| compound | space group | system | method | result |
|---|---|---|---|---|
| InAlPSb | Pmm2 | -2% biaxial strain in the (001) plane | PBEsol on HSE06 bands + SOC | electron mobility at 300 K (mean over directions) 1251 cm²/(V s); electron mobility at 300 K (in the strained plane, on average) 1228 cm²/(V s); electron mobility at 300 K (normal to the strained plane) 1297 cm²/(V s); hole mobility at 300 K (mean over directions) 446.2 cm²/(V s); hole mobility at 300 K (in the strained plane, on average) 523.3 cm²/(V s); hole mobility at 300 K (normal to the strained plane) 291.9 cm²/(V s) |
| rhombohedral Al4C3 | R-3m | -3% uniaxial strain along [1-100] | PBEsol on HSE06 bands + SOC | electron mobility at 300 K (mean over directions) 190.3 cm²/(V s); electron mobility at 300 K (along the stress) 119.3 cm²/(V s); electron mobility at 300 K (across the stress, on average) 225.8 cm²/(V s); hole mobility at 300 K (mean over directions) 72.25 cm²/(V s); hole mobility at 300 K (along the stress) 161.7 cm²/(V s); hole mobility at 300 K (across the stress, on average) 27.53 cm²/(V s) |
| MgZn3O4 | P-43m | - | PBEsol on HSE06 bands + SOC | electron mobility at 300 K (mean over directions) 243.8 cm²/(V s); electron mobility at 300 K (along the stress) 243.8 cm²/(V s); electron mobility at 300 K (across the stress, on average) 243.8 cm²/(V s) |
| BaSnTe$_2$ | R$\bar{3}$m | - | PBEsol on HSE06 bands + SOC | electron mobility at 300 K (mean over directions) 115.0 cm²/(V s); electron mobility at 300 K (in the basal plane) 147.5 cm²/(V s); electron mobility at 300 K (along c) 49.89 cm²/(V s); hole mobility at 300 K (mean over directions) 35.46 cm²/(V s); hole mobility at 300 K (in the basal plane) 40.80 cm²/(V s); hole mobility at 300 K (along c) 24.79 cm²/(V s) |